Simulation summary

Task: estimate the LDA result for La-doped wurtzite Al₀.₆₇Sc₀.₃₃N with La on 4.17% of cation sites (stress-free, Al₃₀Sc₁₆La₂N₄₈ SQS supercell, one configuration, monodomain) (remark: the same calculation in r2SCAN+rVV10 missed its lab check).
Answer: piezoelectric constant d33 30.2 pm/V, piezoelectric constant d31 -11.0 pm/V, piezoelectric constant d15 -4.0 pm/V and piezoelectric constant d33,f of a clamped film (along c) 14.61 pm/V

Task: estimate the scalar-relativistic r2SCAN result for a single gas-phase pair of neutral Ni and Ge atoms (state: lowest found, energy reference: free atoms) (remark: not checked against measurements).
Answer: interaction energy (0.25 Å apart) 9273.2 eV, interaction energy (0.3 Å apart) 6059.6 eV, interaction energy (0.35 Å apart) 4100.6 eV, interaction energy (0.4 Å apart) 2760.2 eV, interaction energy (0.45 Å apart) 1919.5 eV and interaction energy (0.5 Å apart) 1380.9 eV

Q: What does r2SCAN-D4//ωB97X-D3(BJ) give for the gas-phase EI fragmentation pathway AsH(SiH₃) + e⁻ → [AsH]⁺ + SiH₃ + 2e⁻ (remark: not checked against measurements)?
A: The thermochemical threshold energy at 0 K is 12.32 eV.

Task: estimate the ωB97M-V/SMD//B3LYP-D4 result for the second intermediate in the aqueous cleavage of the Si-O bond of Si(OSiH3)2(SiH3)-OSiH3 (a cluster model of silicon's native oxide) by HF with H3O⁺ (3 further explicit waters, etchant at 1 mol/L, its parts already together, associative path; at this point: adduct).
Answer: Si-O Wiberg bond order (bond to the leaving group) 0.26, intrinsic atomic orbital charge on the central Si 1.52 e, intrinsic atomic orbital charge on the leaving O -0.86 e and Si-F Wiberg bond order (new bond) 0.53

Q: What does ωB97M-V//ωB97X-D3(BJ) give for gaseous SnI⁻ (triplet, anion of: tin monoiodide) (remark: the singlet is spin-contaminated, so the true gap is probably about twice this)?
A: The electronic energy of the singlet relative to the triplet is 0.19 eV.

Task: estimate the r2SCAN+rVV10 result for a substrate-free ultrathin film of anatase-type TiO₂ (parent space group I41/amd, (001) orientation, 6 cation layers) (2×2 supercell, 3 × (NH substituted for O) per 57 Å² cell on each surface) (remark: not checked against measurements; sensitive to the arrangement of H).
Answer: magnitude of the difference between its faces' vacuum levels 0.00 eV and change in ionisation energy from the bare film (from the bulk band edge, mean of both faces) -0.42 eV

Q: What does r2SCAN give for the (40-45)[1-210] symmetric tilt grain boundary in hcp Ru (remark: not checked against measurements)?
A: The work of separation is 4.88 J/m².

Task: estimate the LC-ωPBE-D3(BJ)/SMD//B3LYP-D4 result for the aqueous cleavage of the Si-O bond of Si(OH)-O at a bridgehead of the cage Si(OSiH2O)3SiH (a cluster model of SiO2) by HF (microsolvated by 3 extra waters, 1 mol/L etchant, associative route) (remark: this method missed its lab check).
Answer: Gibbs energy of the reactant complex relative to the separated reactants (25 °C) 27.9 kJ/mol, Gibbs energy of the first transition state relative to the separated reactants (Si-F forms and H transfer, 25 °C) 58.8 kJ/mol, Gibbs energy of the intermediate relative to the separated reactants (adduct, 25 °C) 48.9 kJ/mol and Gibbs energy of the product complex relative to the separated reactants (25 °C) 5.2 kJ/mol

Q: What does LAK on r2SCAN geometries give for an O atom (bonded to 2 In and 2 Zn; 3.01 Å from the defect) at interstitial H (charge +1; as a hydroxyl; nearest metals Zn at 2.4 Å, Zn at 2.6 Å, Zn at 2.6 Å, Zn at 2.6 Å and Zn at 2.7 Å) in amorphous In-Zn oxide (In:Zn = 1:2) (remark: such values missed their lab check; a learned potential made the glass; the structure isn't a minimum in HSE06)?
A: The quadrupole coupling C_Q of ¹⁷O is -3.09 MHz.

Task: estimate the r2SCAN+rVV10 result for tetragonal (P42/nmc) Hf₀.₅Zr₀.₅O₂:Ba with Ba at a cation-site fraction of 3.12% and compensating V_O at an O-site fraction of 1.56% (epitaxially strained to the (001) plane of the polar phase at +2% biaxial strain, in its own lowest-energy orientation, single Zr₁₆Hf₁₅BaO₆₃ SQS) (remark: the tetragonal cell is distorted, and is tetragonal only on average).
Answer: density 7.802 g/cm³ and effective polar phonon frequency 230 cm-1

Q: What does RPBE give for the Σ57 (558)[1-10] symmetric tilt grain boundary in bcc Mo (remark: the same calculation in r2SCAN missed its lab check)?
A: The grain boundary energy is 1.562 J/m².

Q: What does HSE06 give for the C–Ga complex (C_Si–Ga_Si) in alpha-quartz silicon(IV) oxide (#154) (charge 0, spin 1/2, about C1 symmetry, nucleus: O with 1 Si at 1.66 Å, with the most spin)?
A: The net p spin on the atom (in its PAW sphere) is 0.720 electrons.

Q: What does binary-encounter-Bethe (BEB) theory on Hartree-Fock orbitals with an ωB97M-V threshold give for gaseous NbCl4(SMe) (name: tetrachloro(methanethiolato)niobium) (remark: not checked against measurements; Hartree-Fock's electronic state may differ from DFT's)?
A: The electron-impact ionization rate coefficient (Maxwellian electrons, kT = 2 eV) is 3.9e-16 m³/s, the electron-impact ionization rate coefficient (Maxwellian electrons, kT = 3 eV) is 3.7e-15 m³/s, the electron-impact ionization rate coefficient (Maxwellian electrons, kT = 5 eV) is 2.7e-14 m³/s and the electron-impact ionization rate coefficient (Maxwellian electrons, kT = 10 eV) is 1.5e-13 m³/s.

Q: What does r2SCAN give for Si substituting for Mo at the coincidence interface of tetragonal MoSi2(110) with Si-terminated 3C-SiC(111) (substituting for Mo 1.2 Å from the interface plane, one antisite atom per 0.71 nm², matched at 4:9 surface cells, rotated by 0.1°, SiC strained by -2% and -2.3%) (remark: not checked against measurements; an idealized interface, with no sites tried inside the SiC)?
A: The segregation energy from a substitutional site in bulk MoSi2 (negative if bound) is -3.18 eV.

Task: estimate the PBEsol result for H interstitial in an Ru(0001)/amorphous Al₂O₃/Ru(0001) stack (3.1 Å deep in the electrode from interface 1, areal density 10.5×10¹³ cm⁻²) (remark: one site in one model; not checked against measurements).
Answer: formation energy at the electrode's Fermi level (against H2 molecules) 0.08 eV

Task: estimate the r2SCAN+rVV10 result for the reaction Hf-O + NH3 → Hf-NH2 + H-O of one molecule with one Hf-O bond in HfSiO₄ glass (local geometry of one site selected for a low transition state: Hf–O 1.93 Å, Hf–O–Hf 144°, 6 O nearest neighbours at the attacked Hf, 2 Hf at the leaving O) (remark: barely checked against measurements; a learned potential made the glass; other bonds change too; probably about 0.2 eV too low, to judge by coupled cluster on molecules; the search is unsure in glasses with a metal; the attacked bond doesn't fully break).
Answer: transition-state energy (relative to the free gas and the empty glass) -0.29 eV

Q: What does r2SCAN+rVV10 give for a surface Zn atom (bonded to 3 O, and to O of the adsorbate; 1.6 Å below the adsorbate-free surface's top heavy atom) beside intact adsorbed W(CO)6 on bare amorphous InGaZnO4 (coverage 0.86 per nm²) (remark: one small patch, and a learned potential made the glass; a bond of the surface opens)?
A: The shortest bond length Zn-O is 1.91 Å, the longest bond length Zn-O is 2.03 Å and the bond length Zn-O (to the adsorbate) is 2.05 Å.

Q: What does HSE06 on r2SCAN+rVV10 geometries give for monoclinic HfO₂ (P21/c) alloyed with La and Mo at 12.5% and 6.25% of the metal sites, respectively (σ = 0, single SQS configuration, Hf₂₆La₄Mo₂O₆₄) (remark: not checked against measurements; the monoclinic phase is strongly distorted)?
A: The theoretical band gap (counting any defect levels) is 3.25 eV.

Q: What does r2SCAN+rVV10 give for the reaction O-[C4H12NSi]* + MoO2Cl2 → O-MoOCl2(O[C4H12NSi])* at a full inhibitor layer of bis(dimethylamino)dimethylsilane (bound by SiMe2(NMe2)2 + H* → SiC4H12N* + C2H7N; 1.8 per nm²) on amorphous Al2O3 with 7.2 OH per nm² (1.11 nm² cell) (remark: one patch of a glass that a learned potential made; the slab has a lower form)?
A: The reacting Si-O distance at the transition state (shorter of two) is 1.90 Å, the reacting Si-O distance at the transition state (longer of two) is 2.07 Å and the reacting Mo-O distance at the transition state is 1.94 Å.

Task: estimate the r2SCAN+rVV10 result for adsorbed HI on bare Cu(111) (adsorbed as the whole molecule, 1.14 per square nanometre) (remark: at best metastable, as a reacted form is lower in r2SCAN+rVV10).
Answer: shortest bond from adsorbate I to surface Cu 2.73 Å and largest change in I-H bond length on adsorption 0.019 Å

Task: estimate the RPBE//rev-vdW-DF2 result for CH3C(O)O adsorbed on Rh(211) (remark: the same calculation in rev-vdW-DF2 missed its lab check).
Answer: formation energy (against CH4(g), H2O(g) and H2(g)) 1.93 eV

Q: What does transition-state theory with Eckart tunneling on PBE0-D3(BJ)//ωB97X-D3(BJ) give for the gas-phase abstraction Ru(CH2CHCHCH2)(PhEt) + OH → Ru(cyclo[C(CHCH3)CHCHCHCHCH])(CH2CHCHCH2) + H2O (PhEt: ethylbenzene) (remark: not checked against measurements; in ωB97M-V at 300 °C it's limited by collisions, so only an upper bound; overstated, as the saddle lies below the reactants)?
A: The log10 of the rate constant in cm³ molecule⁻¹ s⁻¹ (100 °C, high-pressure limit) is -9.3, the log10 of the rate constant in cm³ molecule⁻¹ s⁻¹ (200 °C, high-pressure limit) is -9.2, the log10 of the rate constant in cm³ molecule⁻¹ s⁻¹ (300 °C, high-pressure limit) is -9.2 and the log10 of the rate constant in cm³ molecule⁻¹ s⁻¹ (400 °C, high-pressure limit) is -9.2.

Q: What does r2SCAN-D4//ωB97X-D3(BJ) give for gaseous SnCl(OEt) (name: chloro(ethoxo)tin) (remark: not checked against measurements)?
A: The vertical ionization energy is 9.45 eV, the adiabatic ionization energy is 9.02 eV, the vertical electron affinity is 0.88 eV, the adiabatic electron affinity is 1.14 eV and the anion vertical detachment energy is 1.29 eV.

Q: What does r2SCAN give for α-tungsten silicide (remark: not checked against measurements)?
A: The product ρλ of resistivity and mean free path (constant mean free path, along a) is 55.2 ×10⁻¹⁶ Ω m², the product ρλ of resistivity and mean free path (constant mean free path, along c) is 45.2 ×10⁻¹⁶ Ω m² and the product ρλ of resistivity and mean free path (constant mean free path, averaged over directions) is 51.4 ×10⁻¹⁶ Ω m².